splitting of HCOOH* into co-products HCO* and OH* on the (111) face of molybdenum
functional: optB88-vdW//rev-vdW-DF2
remark: the same calculation in rev-vdW-DF2 missed its lab check
forward activation barrier from the adsorbed reactant: 0.08 eV
transition-state energy relative to the gas-phase reactant: -1.69 eV

CHCHCHC(a) → CCHCHC(a) + H(a) on the W(110) facet
functional: RPBE//rev-vdW-DF2
forward activation barrier from the adsorbed reactant: 0.67 eV

the reaction AlHI* → AlI* + H* on Al/Rh-terminated RhAl(110)
functional: RPBE//rev-vdW-DF2
remark: a bond is so stretched that an adsorbate may be little more than its pieces
forward activation barrier from the adsorbed reactant: 0.02 eV

reaction Cu(cyclo[CCHCHCHCH])(P(CH3)3)* → Cu(P(CH3)3)* + cyclo[CCHCHCHCH]* on Cu(111)
functional: RPBE//rev-vdW-DF2
remark: the top lies below the separated reactants or products
forward activation barrier from the adsorbed reactant: 0.47 eV

elementary step acac* → CH3C(O)CHC(CH2)O* + H* on the (0001) surface of ruthenium, acac: acetylacetonate
functional: optB88-vdW//rev-vdW-DF2
remark: the same calculation in rev-vdW-DF2 missed its lab check
forward activation barrier from the adsorbed reactant: 0.34 eV

Ti(NH2)I4* dissociation into TiI4* and NH2* on the N/Ti-terminated TiN(100) surface
functional: rev-vdW-DF2
remark: this method missed its lab check; the top lies below the separated reactants or products
forward activation barrier from the adsorbed reactant: 1.11 eV

reaction Mo(N(CH3)2)4* → Mo(N(CH3)2)3* + N(CH3)2* on Si-terminated hexagonal MoSi2(10-11)
functional: r2SCAN+rVV10//rev-vdW-DF2
remark: the same calculation in rev-vdW-DF2 missed its lab check; the saddle has no imaginary mode on a rigid slab; further bonds break past the saddle
forward activation barrier from the adsorbed reactant: 0.10 eV
transition-state energy relative to the gas-phase reactant: -2.79 eV

decomposition of *CH3OH to *CH3 and *OH on CO-modified Rh(111) (CO coverage 6.0 nm⁻²), 1.01 nm² cell
functional: rev-vdW-DF2
remark: this method missed its lab check on clean surfaces' barriers
forward activation barrier from the adsorbed reactant: 1.65 eV
Ea of the reverse step, with the products adsorbed apart as the reference: 1.44 eV
transition-state energy relative to the gas-phase reactant: 0.56 eV
TS energy shift, covered minus clean surface, gas-referenced: -0.61 eV

reaction IrO(chd)* → Ir(chd)* + O* on Ir(211), chd: 1,3-cyclohexadiene
functional: r2SCAN+rVV10//rev-vdW-DF2
remark: the same calculation in rev-vdW-DF2 missed its lab check; the saddle has no imaginary mode on a rigid slab
forward activation barrier from the adsorbed reactant: 0.39 eV

the reaction SiCl2* → SiCl* + Cl* on Ru/Si-terminated CsCl-type RuSi(110)
functional: RPBE//rev-vdW-DF2
forward activation barrier from the adsorbed reactant: 0.65 eV
transition-state energy relative to the gas-phase reactant: -1.16 eV

the reaction CH3C(CH)NCHCHN* → CH3C(C)NCHCHN* + H* on Al/Ni-terminated NiAl(110)
functional: optB88-vdW//rev-vdW-DF2
remark: the same calculation in rev-vdW-DF2 missed its lab check
forward activation barrier from the adsorbed reactant: 0.85 eV

reaction Ti(N(CH3)2)2* → Ti(N(CH3)2)* + N(CH3)2* on Si-terminated C49-TiSi2(021) (axes a < c < b)
functional: RPBE//rev-vdW-DF2
forward activation barrier from the adsorbed reactant: 0.04 eV

the reaction CH3NHCH2CH2* → CH3NHCH2CH* + H* on Ni(111)
functional: rev-vdW-DF2
remark: this method missed its lab check
forward activation barrier from the adsorbed reactant: 0.48 eV

B2* → 2 B* on the Al-terminated (100) surface of RuAl
functional: rev-vdW-DF2
remark: this method missed its lab check; the saddle has no imaginary mode on a rigid slab; the top lies below the separated reactants or products
forward activation barrier from the adsorbed reactant: 1.22 eV

reaction Cu(hfac)2* → Cu(hfac)* + hfac* on Al-terminated θ-CuAl2(001) precovered with 1.1 hfac per nm², 1.83 nm² cell, hfac: hexafluoroacetylacetonate
functional: optB88-vdW//rev-vdW-DF2
remark: the same calculation in rev-vdW-DF2 missed its lab check on clean surfaces' barriers; the surface itself rearranges; the layer rearranges into a higher form than its reference, and a lower one may exist; only an estimate, as no saddle converged
forward activation barrier from the adsorbed reactant: 0.05 eV

CH3C(CH)(CH3)NH2(a) → CH3C(C)(CH3)NH2(a) + H(a) on the Co(0001) facet
functional: rev-vdW-DF2
remark: this method missed its lab check
forward activation barrier from the adsorbed reactant: 0.28 eV

surface reaction SiH2F2* → SiHF2* + H* on the Si-terminated IrSi(011) surface (axes b < a < c)
functional: RPBE//rev-vdW-DF2
remark: the path may rise further; only an estimate, as no saddle converged; further bonds break past the saddle; the reactant is unbound in this method, so this means little
forward activation barrier from the adsorbed reactant: 0.28 eV

IrCl(CO)* dissociation into IrCl* and CO* on the Al/Ir-terminated IrAl(110) surface
functional: RPBE//rev-vdW-DF2
forward activation barrier from the adsorbed reactant: 1.13 eV

surface reaction C2(ad) → 2 C(ad) on the TaSi2(10-12) slab terminated by Si atoms
functional: r2SCAN+rVV10//rev-vdW-DF2
remark: the same calculation in rev-vdW-DF2 missed its lab check; the saddle has no imaginary mode on a rigid slab
forward activation barrier from the adsorbed reactant: 1.25 eV

surface reaction CH3NH* → CH2NH* + H* on the Si-terminated PtSi(011) surface (axes b < a < c)
functional: RPBE//rev-vdW-DF2
forward activation barrier from the adsorbed reactant: 0.93 eV

Ta(NH3)I(ads) → Ta(NH3)(ads) + I(ads) on ε-TaN(10-11) (N termination)
functional: r2SCAN+rVV10//rev-vdW-DF2
remark: the same calculation in rev-vdW-DF2 missed its lab check
forward activation barrier from the adsorbed reactant: 0.23 eV

reaction Al(N(CH3)2)(iPr-amd)* → Al(N(CH3)2)* + iPr-amd* on Al/Co-terminated CoAl(110), iPr-amd: N,N'-diisopropylacetamidinate
functional: r2SCAN+rVV10//rev-vdW-DF2
remark: the same calculation in rev-vdW-DF2 missed its lab check; the program warned about an electronic state; the slab's lower magnetic state isn't used
forward activation barrier from the adsorbed reactant: 0.98 eV

bond-breaking step that turns adsorbed SiH3I into adsorbed SiH2I plus hydrogen adatom on Si/Ti-terminated Ti5Si3(0001)
functional: r2SCAN+rVV10//rev-vdW-DF2
remark: the same calculation in rev-vdW-DF2 missed its lab check; run without spin, with rev-vdW-DF2's change with spin added; the program warned about an electronic state; an adsorbate has partly split; the barrier may be too low, as DFT didn't follow the whole path; it probably has a faster way to split
forward activation barrier from the adsorbed reactant: 0.40 eV